Computed values

Q: What does HSE06 hybrid DFT give for InMnSn (P4/nmm)?
A: The electronic DOS in a window of about ±0.4 eV centered on the Fermi energy is 0.282 states/eV per atom, the spin polarization near EF is -9.71 % and the largest local spin magnetic moment μ_spin is 4.342 μB.